Simulation summary

Task: estimate the ωB97M-V//r²SCAN+rVV10 result for the reaction O-In(NMe2)2* + H2O → O-In(NMe2)(OH)* + HNMe2 (co-reactant's ligand exchange; following O-H* + In(NMe2)3 → O-In(NMe2)2* + HNMe2; the grafted In is bonded to one O and two OH of the surface) on β-phase Ga2O3(010) surface after hydroxylation, with areal densities of 5.8 nm⁻² for terminal OH and 5.8 nm⁻² for bridging OH (1.37 nm² cell) (remark: not checked against measurements).
Answer: adsorption energy before reaction (negative if bound) -0.74 eV, E_rxn at the most stable site found (separated products vs. separated reactants) -0.65 eV and ΔE_rxn from the separated reactants to the adsorbed products, prior to desorption -1.17 eV